Relaxed structures from a DFT study of the etch step (*Si)2(*SiH)Si(NH2) + H2O(g) + H2O(g) → (*Si)2Si(NH2)(OH) + *SiH2 + H2O(g) (H2O breaking the Si-Si dimer bond, with a second H2O as the proton's relay) on Si(100)-(2×1), with one NH2 and one H on each dimer, and every NH2 on the same side of the row

They can include metastable forms, forms that only their symmetry keeps from distorting, and reference structures, such as a clean host or a free molecule. Many lattices were held, and may come from another functional. Learned potentials proposed many of the starting structures, and made any amorphous part.

A slab (32 H, 4 N, 2 O and 56 Si atoms), relaxed in r2SCAN+rVV10 with the first 32 atoms held:
94
Lattice="10.8715 0 0 0 10.8715 0 0 0 27.5" pbc="T T F"
H 0.806 0.806 6.005
H 6.239 0.804 6
H 1.912 1.912 6.005
H 7.35 1.914 6
H 3.524 3.524 6.005
H 8.957 3.522 6
H 4.63 4.63 6.005
H 10.068 4.632 6
H 0.804 6.239 6
H 6.242 6.242 6.005
H 7.348 7.348 6.005
H 1.914 7.35 6
H 3.522 8.957 6
H 8.959 8.959 6.005
H 4.632 10.068 6
H 10.066 10.066 6.005
Si 0 0 6.928
Si 5.436 0 6.928
Si 2.718 2.718 6.928
Si 8.154 2.718 6.928
Si 0 5.436 6.928
Si 5.436 5.436 6.928
Si 2.718 8.154 6.928
Si 8.154 8.154 6.928
Si 4.077 1.359 8.287
Si 9.513 1.359 8.287
Si 1.359 4.077 8.287
Si 6.795 4.077 8.287
Si 4.077 6.795 8.287
Si 9.513 6.795 8.287
Si 1.359 9.513 8.287
Si 6.795 9.513 8.287
Si 8.13 0.025 9.641
Si 5.458 2.695 9.64
Si 10.849 2.742 9.644
Si 8.178 5.413 9.643
Si 2.693 5.458 9.642
Si 0.022 8.131 9.64
Si 5.412 8.177 9.641
Si 2.74 10.851 9.642
Si 1.36 1.362 10.92
Si 4.074 4.073 10.913
Si 6.796 6.796 10.915
Si 9.515 9.515 10.913
Si 6.797 1.364 11.077
Si 9.516 4.079 11.083
Si 1.354 6.793 11.077
Si 4.076 9.512 11.077
Si 2.722 2.717 12.24
Si 5.439 5.427 12.223
Si 8.161 8.153 12.229
Si 0.006 10.866 12.233
Si 8.16 2.715 12.48
Si 0.006 5.432 12.487
Si 2.72 8.144 12.47
Si 5.443 10.87 12.47
Si 9.594 1.282 13.721
Si 4.009 1.423 13.718
Si 1.44 4.001 13.737
Si 6.723 4.148 13.719
Si 4.14 6.698 13.702
Si 9.436 6.865 13.724
Si 6.89 9.455 13.713
Si 1.296 9.58 13.717
Si 2.205 0.512 14.924
Si 4.936 3.216 14.931
Si 7.623 5.957 14.93
Si 5.911 7.679 14.901
Si 10.37 8.657 14.931
Si 0.484 2.231 14.965
Si 3.227 4.915 14.982
Si 8.681 10.379 14.98
H 2.586 0.125 16.321
H 5.318 2.841 16.329
H 7.999 5.581 16.331
H 10.743 8.277 16.333
N 10.822 2.752 16.526
N 5.49 8.247 16.519
H 5.107 9.186 16.538
N 2.802 5.207 16.643
N 8.423 10.87 16.63
H 7.797 0.778 16.794
H 2.05 5.863 16.815
H 10.31 2.078 17.082
H 0.616 3.261 17.096
H 4.877 7.635 17.053
H 3.576 5.401 17.275
H 8.255 10.147 17.322
H 6.884 8.025 17.61
H 8.186 7.215 17.839
O 7.504 7.7 18.316
O 5.303 5.946 18.463
H 6.138 6.452 18.559
H 5.178 5.504 19.307

A slab (32 H, 4 N, 2 O and 56 Si atoms), relaxed in r2SCAN+rVV10 with the first 32 atoms held:
94
Lattice="10.8715 0 0 0 10.8715 0 0 0 27.5" pbc="T T F"
H 0.806 0.806 6.005
H 6.239 0.804 6
H 1.912 1.912 6.005
H 7.35 1.914 6
H 3.524 3.524 6.005
H 8.957 3.522 6
H 4.63 4.63 6.005
H 10.068 4.632 6
H 0.804 6.239 6
H 6.242 6.242 6.005
H 7.348 7.348 6.005
H 1.914 7.35 6
H 3.522 8.957 6
H 8.959 8.959 6.005
H 4.632 10.068 6
H 10.066 10.066 6.005
Si 0 0 6.928
Si 5.436 0 6.928
Si 2.718 2.718 6.928
Si 8.154 2.718 6.928
Si 0 5.436 6.928
Si 5.436 5.436 6.928
Si 2.718 8.154 6.928
Si 8.154 8.154 6.928
Si 4.077 1.359 8.287
Si 9.513 1.359 8.287
Si 1.359 4.077 8.287
Si 6.795 4.077 8.287
Si 4.077 6.795 8.287
Si 9.513 6.795 8.287
Si 1.359 9.513 8.287
Si 6.795 9.513 8.287
Si 8.129 0.028 9.641
Si 5.462 2.698 9.645
Si 10.87 2.732 9.64
Si 8.153 5.423 9.639
Si 2.695 5.461 9.644
Si 0.022 8.137 9.64
Si 5.419 8.154 9.643
Si 2.736 10.855 9.641
Si 4.088 4.089 10.92
Si 9.515 9.524 10.915
Si 1.39 1.377 10.951
Si 9.505 4.077 11.022
Si 6.766 6.766 10.965
Si 4.07 9.494 11.043
Si 6.795 1.36 11.083
Si 1.359 6.803 11.075
Si 0.004 0.017 12.239
Si 8.143 8.162 12.221
Si 2.774 2.746 12.275
Si 5.392 5.408 12.325
Si 8.188 2.737 12.445
Si 10.831 5.436 12.418
Si 5.419 10.834 12.433
Si 2.73 8.156 12.472
Si 9.595 1.312 13.729
Si 4.03 1.382 13.726
Si 1.376 4.017 13.655
Si 6.772 4.131 13.742
Si 9.429 6.873 13.695
Si 6.867 9.45 13.704
Si 1.289 9.586 13.708
Si 4.132 6.759 13.792
Si 2.201 0.503 14.928
Si 7.654 5.959 14.942
Si 10.335 8.694 14.892
Si 8.656 10.397 14.941
H 6.749 1.403 15.038
Si 0.525 2.247 14.96
Si 5.691 2.461 14.993
Si 2.667 5.383 15.04
Si 5.968 7.696 15.001
H 0.653 6.45 15.73
O 3.625 4.441 16.039
N 1.551 6.161 16.097
H 2.563 0.142 16.335
H 8.089 5.594 16.33
H 10.653 8.354 16.314
H 5.417 2.734 16.428
N 0.339 2.811 16.588
H 3.096 3.834 16.578
N 5.763 8.209 16.64
N 8.435 10.796 16.623
H 7.828 0.715 16.806
H 0.171 3.795 16.75
H 1.881 6.862 16.751
H 5.232 9.051 16.817
H 4.873 5.083 17.21
H 8.134 10.02 17.205
H 10.726 2.235 17.264
H 5.546 7.473 17.311
H 6.311 5.121 17.745
O 5.445 5.521 17.866

A slab (32 H, 4 N, 2 O and 56 Si atoms), relaxed in r2SCAN+rVV10 with the first 32 atoms held:
94
Lattice="10.8715 0 0 0 10.8715 0 0 0 27.5" pbc="T T F"
H 0.806 0.806 6.005
H 6.239 0.804 6
H 1.912 1.912 6.005
H 7.35 1.914 6
H 3.524 3.524 6.005
H 8.957 3.522 6
H 4.63 4.63 6.005
H 10.068 4.632 6
H 0.804 6.239 6
H 6.242 6.242 6.005
H 7.348 7.348 6.005
H 1.914 7.35 6
H 3.522 8.957 6
H 8.959 8.959 6.005
H 4.632 10.068 6
H 10.066 10.066 6.005
Si 0 0 6.928
Si 5.436 0 6.928
Si 2.718 2.718 6.928
Si 8.154 2.718 6.928
Si 0 5.436 6.928
Si 5.436 5.436 6.928
Si 2.718 8.154 6.928
Si 8.154 8.154 6.928
Si 4.077 1.359 8.287
Si 9.513 1.359 8.287
Si 1.359 4.077 8.287
Si 6.795 4.077 8.287
Si 4.077 6.795 8.287
Si 9.513 6.795 8.287
Si 1.359 9.513 8.287
Si 6.795 9.513 8.287
Si 8.132 0.026 9.642
Si 5.461 2.699 9.642
Si 10.845 2.741 9.641
Si 8.172 5.41 9.642
Si 2.698 5.459 9.642
Si 0.026 8.132 9.641
Si 5.414 8.174 9.641
Si 2.738 10.846 9.639
Si 1.35 1.352 10.91
Si 4.084 4.083 10.919
Si 6.788 6.787 10.918
Si 9.517 9.517 10.913
Si 6.805 1.371 11.08
Si 9.503 4.071 11.079
Si 1.361 6.794 11.077
Si 4.076 9.508 11.073
Si 10.863 0.007 12.246
Si 2.722 2.706 12.208
Si 8.166 8.142 12.213
Si 5.438 5.435 12.259
Si 5.445 -0.001 12.454
Si 8.16 2.717 12.505
Si 10.87 5.427 12.462
Si 2.728 8.144 12.48
Si 4.017 1.428 13.695
Si 1.429 3.985 13.683
Si 9.441 6.855 13.709
Si 6.877 9.436 13.68
Si 1.292 9.579 13.708
Si 9.598 1.295 13.766
Si 6.728 4.156 13.754
Si 4.165 6.737 13.756
Si 2.231 0.501 14.908
Si 4.904 3.225 14.925
Si 3.192 4.929 14.922
Si 10.366 8.655 14.908
Si 8.643 10.353 14.937
Si 0.541 2.219 14.981
Si 7.653 5.961 14.956
Si 5.974 7.692 14.979
H 2.611 0.13 16.313
H 5.223 2.824 16.333
H 8.061 5.616 16.35
H 10.732 8.289 16.316
N 0.27 2.673 16.642
N 2.745 5.327 16.589
N 5.729 8.252 16.611
N 8.061 10.745 16.553
H 7.857 1.807 16.676
H 2.329 6.249 16.687
H 5.016 8.962 16.738
O 8.157 2.735 16.778
H 7.361 3.279 16.755
H 10.182 2.94 16.864
H 7.368 10.07 16.88
H 2.079 4.656 16.971
H 0.604 2.018 17.338
H 5.591 7.499 17.287
H 8.784 10.817 17.262
H 4.366 5.398 17.453
O 5.305 5.536 17.737
H 5.411 5.019 18.541

A slab (32 H, 4 N, 2 O and 56 Si atoms), relaxed in r2SCAN+rVV10 with the first 32 atoms held:
94
Lattice="10.8715 0 0 0 10.8715 0 0 0 27.5" pbc="T T F"
H 0.806 0.806 6.005
H 6.239 0.804 6
H 1.912 1.912 6.005
H 7.35 1.914 6
H 3.524 3.524 6.005
H 8.957 3.522 6
H 4.63 4.63 6.005
H 10.068 4.632 6
H 0.804 6.239 6
H 6.242 6.242 6.005
H 7.348 7.348 6.005
H 1.914 7.35 6
H 3.522 8.957 6
H 8.959 8.959 6.005
H 4.632 10.068 6
H 10.066 10.066 6.005
Si 0 0 6.928
Si 5.436 0 6.928
Si 2.718 2.718 6.928
Si 8.154 2.718 6.928
Si 0 5.436 6.928
Si 5.436 5.436 6.928
Si 2.718 8.154 6.928
Si 8.154 8.154 6.928
Si 4.077 1.359 8.287
Si 9.513 1.359 8.287
Si 1.359 4.077 8.287
Si 6.795 4.077 8.287
Si 4.077 6.795 8.287
Si 9.513 6.795 8.287
Si 1.359 9.513 8.287
Si 6.795 9.513 8.287
Si 8.129 0.025 9.639
Si 5.451 2.701 9.644
Si 10.848 2.742 9.641
Si 8.174 5.415 9.641
Si 2.697 5.458 9.644
Si 0.029 8.123 9.638
Si 5.413 8.176 9.643
Si 2.744 10.847 9.64
Si 1.363 1.36 10.909
Si 4.075 4.084 10.933
Si 6.791 6.792 10.919
Si 9.513 9.504 10.899
Si 6.788 1.362 11.073
Si 9.513 4.081 11.076
Si 1.365 6.792 11.084
Si 4.075 9.508 11.081
Si 2.711 2.717 12.242
Si 8.16 8.152 12.221
Si 0.011 10.853 12.205
Si 5.438 5.442 12.255
Si 8.149 2.721 12.465
Si 0.005 5.432 12.481
Si 2.734 8.138 12.489
Si 5.439 10.865 12.471
Si 9.593 1.275 13.665
Si 4.008 1.428 13.716
Si 1.437 4.009 13.746
Si 6.731 4.151 13.735
Si 9.439 6.866 13.713
Si 6.885 9.444 13.706
Si 1.286 9.574 13.709
Si 4.18 6.738 13.766
Si 2.201 0.505 14.914
Si 0.479 2.202 14.925
Si 4.932 3.217 14.938
Si 10.357 8.665 14.924
Si 8.672 10.396 14.938
Si 3.239 4.94 14.975
Si 7.662 5.943 14.951
Si 5.993 7.688 15
H 2.564 0.136 16.323
H 5.299 2.818 16.335
H 8.084 5.562 16.332
H 10.735 8.295 16.326
N 8.378 0.068 16.575
H 7.776 0.881 16.649
N 0.022 2.565 16.593
N 2.935 5.364 16.645
N 5.793 8.23 16.63
H 10.442 3.466 16.722
H 2.334 6.164 16.809
H 5.185 9.021 16.797
H 10.285 1.851 16.992
H 2.642 4.568 17.225
H 8.016 10.224 17.198
H 5.657 7.503 17.333
H 4.521 5.548 17.507
H 1.565 2.639 17.579
H 3.014 2.123 17.764
O 5.422 5.652 17.904
O 2.426 2.84 18.022
H 5.406 5.127 18.71

A slab (32 H, 4 N, 2 O and 56 Si atoms), relaxed in r2SCAN+rVV10 with the first 32 atoms held:
94
Lattice="10.8715 0 0 0 10.8715 0 0 0 27.5" pbc="T T F"
H 0.806 0.806 6.005
H 6.239 0.804 6
H 1.912 1.912 6.005
H 7.35 1.914 6
H 3.524 3.524 6.005
H 8.957 3.522 6
H 4.63 4.63 6.005
H 10.068 4.632 6
H 0.804 6.239 6
H 6.242 6.242 6.005
H 7.348 7.348 6.005
H 1.914 7.35 6
H 3.522 8.957 6
H 8.959 8.959 6.005
H 4.632 10.068 6
H 10.066 10.066 6.005
Si 0 0 6.928
Si 5.436 0 6.928
Si 2.718 2.718 6.928
Si 8.154 2.718 6.928
Si 0 5.436 6.928
Si 5.436 5.436 6.928
Si 2.718 8.154 6.928
Si 8.154 8.154 6.928
Si 4.077 1.359 8.287
Si 9.513 1.359 8.287
Si 1.359 4.077 8.287
Si 6.795 4.077 8.287
Si 4.077 6.795 8.287
Si 9.513 6.795 8.287
Si 1.359 9.513 8.287
Si 6.795 9.513 8.287
Si 8.129 0.025 9.639
Si 5.451 2.701 9.645
Si 10.848 2.742 9.641
Si 8.175 5.415 9.641
Si 2.697 5.457 9.644
Si 0.029 8.124 9.638
Si 5.413 8.176 9.642
Si 2.743 10.847 9.64
Si 1.363 1.361 10.91
Si 4.075 4.084 10.933
Si 6.792 6.792 10.918
Si 9.513 9.504 10.899
Si 6.789 1.362 11.073
Si 9.513 4.081 11.077
Si 1.365 6.791 11.084
Si 4.074 9.508 11.08
Si 2.711 2.717 12.243
Si 8.159 8.152 12.221
Si 0.012 10.852 12.206
Si 5.439 5.442 12.254
Si 8.15 2.721 12.465
Si 0.006 5.431 12.482
Si 2.732 8.138 12.488
Si 5.44 10.864 12.471
Si 9.593 1.276 13.668
Si 4.009 1.428 13.716
Si 1.437 4.009 13.748
Si 6.732 4.152 13.734
Si 9.439 6.867 13.712
Si 6.883 9.441 13.707
Si 1.286 9.573 13.711
Si 4.179 6.739 13.764
Si 2.203 0.503 14.913
Si 0.482 2.2 14.928
Si 4.934 3.217 14.936
Si 10.355 8.665 14.925
Si 8.67 10.395 14.937
Si 3.242 4.941 14.973
Si 7.662 5.945 14.95
Si 5.99 7.685 15.002
H 2.569 0.135 16.322
H 5.301 2.818 16.333
H 8.084 5.565 16.331
H 10.731 8.292 16.327
N 8.374 0.066 16.573
H 7.799 0.898 16.648
N 0.03 2.561 16.598
N 2.945 5.368 16.643
N 5.785 8.225 16.632
H 10.449 3.461 16.73
H 2.352 6.173 16.811
H 5.152 8.998 16.795
H 10.297 1.845 17
H 2.651 4.575 17.225
H 7.984 10.229 17.188
H 5.664 7.498 17.337
H 4.539 5.538 17.501
H 1.576 2.638 17.574
H 3.031 2.13 17.727
O 5.442 5.63 17.895
O 2.442 2.838 18.009
H 5.435 5.071 18.677

A slab (32 H, 4 N, 2 O and 56 Si atoms), relaxed in r2SCAN+rVV10 with the first 32 atoms held:
94
Lattice="10.8715 0 0 0 10.8715 0 0 0 27.5" pbc="T T F"
H 0.806 0.806 6.005
H 6.239 0.804 6
H 1.912 1.912 6.005
H 7.35 1.914 6
H 3.524 3.524 6.005
H 8.957 3.522 6
H 4.63 4.63 6.005
H 10.068 4.632 6
H 0.804 6.239 6
H 6.242 6.242 6.005
H 7.348 7.348 6.005
H 1.914 7.35 6
H 3.522 8.957 6
H 8.959 8.959 6.005
H 4.632 10.068 6
H 10.066 10.066 6.005
Si 0 0 6.928
Si 5.436 0 6.928
Si 2.718 2.718 6.928
Si 8.154 2.718 6.928
Si 0 5.436 6.928
Si 5.436 5.436 6.928
Si 2.718 8.154 6.928
Si 8.154 8.154 6.928
Si 4.077 1.359 8.287
Si 9.513 1.359 8.287
Si 1.359 4.077 8.287
Si 6.795 4.077 8.287
Si 4.077 6.795 8.287
Si 9.513 6.795 8.287
Si 1.359 9.513 8.287
Si 6.795 9.513 8.287
Si 8.129 0.027 9.636
Si 5.449 2.701 9.646
Si 10.848 2.742 9.639
Si 8.175 5.416 9.641
Si 2.699 5.457 9.643
Si 0.028 8.125 9.639
Si 5.413 8.174 9.641
Si 2.744 10.848 9.642
Si 1.361 1.363 10.91
Si 4.072 4.082 10.937
Si 6.792 6.794 10.919
Si 9.511 9.509 10.897
Si 6.789 1.36 11.072
Si 9.515 4.08 11.074
Si 1.369 6.792 11.08
Si 4.076 9.505 11.079
Si 2.702 2.719 12.249
Si 8.153 8.164 12.218
Si 0.013 10.851 12.206
Si 5.447 5.434 12.253
Si 8.154 2.717 12.461
Si 0.008 5.434 12.474
Si 2.734 8.136 12.49
Si 5.442 10.859 12.468
Si 9.589 1.269 13.667
Si 4.003 1.414 13.702
Si 6.745 4.143 13.735
Si 9.447 6.878 13.688
Si 6.881 9.447 13.721
Si 1.289 9.576 13.712
Si 1.424 4.015 13.76
Si 4.187 6.734 13.759
Si 2.199 0.511 14.913
Si 0.457 2.204 14.932
Si 4.938 3.194 14.91
Si 7.686 5.947 14.923
Si 10.356 8.664 14.92
Si 3.261 4.923 14.952
Si 6.005 7.667 14.996
Si 8.671 10.397 14.952
H 2.563 0.141 16.319
H 5.267 2.81 16.317
H 8.135 5.615 16.304
H 10.734 8.279 16.318
N 10.66 2.548 16.534
N 8.4 0.069 16.585
N 3.022 5.354 16.643
H 7.912 0.955 16.699
N 5.823 8.119 16.655
H 2.638 6.274 16.825
H 10.277 1.693 16.942
H 5.176 8.855 16.905
H 8.731 3.214 17.005
H 0.427 2.959 17.206
H 2.536 4.681 17.223
H 7.995 10.253 17.211
H 5.787 7.34 17.312
O 7.842 3.133 17.404
H 4.877 5.204 17.445
H 6.331 4.642 17.554
O 5.751 5.361 17.849
H 8.016 2.989 18.34

A slab (30 H, 4 N, 1 O and 56 Si atoms), relaxed in r2SCAN+rVV10 with the first 32 atoms held:
91
Lattice="10.8715 0 0 0 10.8715 0 0 0 27.5" pbc="T T F"
H 0.806 0.806 6.005
H 6.239 0.804 6
H 1.912 1.912 6.005
H 7.35 1.914 6
H 3.524 3.524 6.005
H 8.957 3.522 6
H 4.63 4.63 6.005
H 10.068 4.632 6
H 0.804 6.239 6
H 6.242 6.242 6.005
H 7.348 7.348 6.005
H 1.914 7.35 6
H 3.522 8.957 6
H 8.959 8.959 6.005
H 4.632 10.068 6
H 10.066 10.066 6.005
Si 0 0 6.928
Si 5.436 0 6.928
Si 2.718 2.718 6.928
Si 8.154 2.718 6.928
Si 0 5.436 6.928
Si 5.436 5.436 6.928
Si 2.718 8.154 6.928
Si 8.154 8.154 6.928
Si 4.077 1.359 8.287
Si 9.513 1.359 8.287
Si 1.359 4.077 8.287
Si 6.795 4.077 8.287
Si 4.077 6.795 8.287
Si 9.513 6.795 8.287
Si 1.359 9.513 8.287
Si 6.795 9.513 8.287
Si 8.128 0.026 9.641
Si 5.459 2.696 9.644
Si 10.87 2.733 9.642
Si 8.158 5.421 9.641
Si 2.694 5.46 9.644
Si 0.02 8.134 9.64
Si 5.422 8.154 9.643
Si 2.736 10.861 9.637
Si 4.082 4.083 10.92
Si 9.511 9.517 10.913
Si 1.391 1.379 10.952
Si 9.513 4.078 11.032
Si 6.77 6.764 10.964
Si 4.073 9.504 11.033
Si 6.793 1.361 11.082
Si 1.355 6.799 11.076
Si 0.005 0.01 12.227
Si 8.145 8.156 12.229
Si 2.768 2.747 12.288
Si 5.393 5.402 12.314
Si 8.185 2.736 12.441
Si 10.845 5.428 12.442
Si 2.727 8.17 12.448
Si 5.419 10.834 12.436
Si 9.598 1.305 13.708
Si 4.027 1.379 13.731
Si 1.398 4.018 13.703
Si 6.765 4.124 13.739
Si 4.126 6.776 13.748
Si 9.43 6.866 13.708
Si 6.871 9.454 13.713
Si 1.289 9.586 13.701
Si 2.196 0.499 14.931
Si 7.646 5.947 14.943
Si 10.343 8.69 14.894
Si 8.668 10.399 14.94
H 6.733 1.398 15.047
Si 0.503 2.237 14.966
Si 5.683 2.465 15
Si 5.959 7.679 14.968
Si 2.717 5.415 15.053
H 0.641 6.341 15.774
O 3.8 4.609 16.021
N 1.583 6.18 16.106
H 2.563 0.113 16.332
H 8.036 5.597 16.346
H 10.668 8.363 16.319
H 5.399 2.728 16.434
N 0.198 2.739 16.593
N 5.711 8.169 16.622
N 8.456 10.823 16.621
H 3.393 4.03 16.677
H 1.871 6.966 16.676
H 7.802 0.707 16.797
H 0.074 3.722 16.795
H 5.195 9.025 16.783
H 10.486 2.16 17.182
H 8.22 10.047 17.231
H 5.405 7.459 17.276
